First-principles data

We ran PBE+D3(BJ) on the (11-20) surface of Cu2AlGaO4 [P-3m1] (7.4 Å film) (remark: doubtful: it includes the strain energy of another functional's geometry) and found that its surface formation energy is 1.63 J m⁻².
When In₂AlGaO₆ [R3, #146] is calculated with MACE-MPA-0+D3(BJ) (machine-learned potential), the formation energy is -2.17 eV/atom.
We ran RPBE on Cr-site vanadium in CrB₄ (chromium tetraboride) [Immm, #71] (25% V doping) and found that its DOS within ~0.4 eV of EF is 0.190 states/eV per atom.
We ran DFT-PBE on Zr₂Ti₂GaAl₃ [P2/m, #10] and found that its avg. distance from Ti to its 12 NNs is 2.928 angstrom and its avg. distance from Zr to its 12 NNs is 2.928 angstrom.
When the (11-20) surface of PtSeTe [P3m1] (7.8 Å film) is calculated with DFT-PBE, the average nearest-neighbor distance ⟨dNN⟩ is 2.538 angstrom, the film thickness measured between the outermost atomic centers is 6.199 angstrom and the minimum nearest-neighbour distance is 2.447 angstrom.
When O3-NaTiO₂ is calculated with DFT (LDA), the DOS within ~0.4 eV of EF is 0.500 states/eV per atom.
When a neutral S vacancy in a sheet of WSSe (36-atom simulation cell) is calculated with DFT (LDA), the calculated largest energy gap near the Fermi level is 1.286 eV and the calculated HOMO-LUMO gap is 1.286 eV.
We ran RPBE on Ga₂Al₂NP₃ [Pm, #6] and found that its calculated HOMO-LUMO gap is 0.000 eV.
When the (100) face of rutile-type rhodium dioxide (d_slab = 8.9 Å) is calculated with DFT-PBEsol, the surface formation energy is 1.78 J m⁻².
We ran PET-OMAD-S (machine-learned potential) on the (10-10) face of Hf₃CN₂ [P6₃22, #182] (d_slab = 4.7 Å) and found that its surface formation energy is 2.98 J m⁻².
Measurements on MgO (Fm-3m) find an electron affinity of 1 eV. We ran DFT-PBEsol on the (10-10) face of h-magnesium oxide [P6₃/mmc, #194] (d_slab = 18.3 Å) and found that its conduction band minimum below the vacuum level is 2.24 eV.
We ran DFT-PBEsol on the (010) face of MgZn₃O₄ [Cm, #8] (d_slab = 6.5 Å) and found that its valence band maximum below the vacuum level is 5.93 eV.
We ran PET-OMat-S (machine-learned potential) on the (100) face of Pd₂GeSi [Pmn2₁, #31] (d_slab = 3.5 Å) and found that its surface formation energy is 0.99 J m⁻².
When Mg₈S₇Se [P3m1, #156] is calculated with DFT-PBE, the cell parameter a is 4.056 angstrom and the length of lattice vector c is 26.40 angstrom.
When Mg4ZnO5 [C2/m] is calculated with DFT-PBE, the conduction-band effective mass is 0.32 m_e.
When the (100) face of WMoSi₄ [Cmmm, #65] (d_slab = 4.6 Å) is calculated with DFT-r2SCAN, the DOS within ~0.2 eV of EF is 0.618 states/eV per atom.
We ran PET-OMat-S (machine-learned potential) on the neutral C interstitial in hcp ruthenium [P6₃/mmc, #194] (vs. pure elements, 36 atoms/cell) and found that its ΔEf is 1.76 eV.
We ran DFT-r2SCAN on BaCaRu₂O₆ [Fm-3m, #225] (remark: doubtful: the cell and its end members may not have kept one structure) and found that its ΔH_mix relative to BaRuO₃ (Pm-3m) and CaRuO₃ (Pm-3m) is 16.30 meV atom⁻¹.
When the (010) face of MgSnO₂ [P2₁/m, #11] (d_slab = 5.3 Å) is calculated with DFT-PBE, the conduction band minimum below the vacuum level is 2.93 eV.
We ran DFT-PBE on GaB₃P₄ [P-43m, #215] and found that its bulk modulus B is 131 GPa.
When the (11-20) face of InGaP₂ [P3m1, #156] (d_slab = 6.1 Å) is calculated with DFT-PBE, the surface formation energy is 0.57 J m⁻².
We ran PET-MAD-S 1.6 (machine-learned potential) on the (10-10) face of La₂Pd₄CdPb [P-3m1, #164] (d_slab = 4.0 Å) and found that its surface formation energy is 1.34 J m⁻².
We ran DFT-PBE on PdZn [R-3m] and found that its DOS within ~0.4 eV of EF is 0.355 states/eV per atom.
We ran PBE+D3 on a two-dimensional crystal of BiSbS₃ [R3m, #160] (2-layer-thick film) (remark: doubtful) and found that its conduction band minimum below the vacuum level is 5.20 eV.